Simulation summary

crystal, case, functional, shortest bond from adsorbate C to surface Ir [Å]
pyridine on clean Ir(111), "intact molecule, surface coverage 0.98 nm^-2", rev-vdW-DF2, 2.19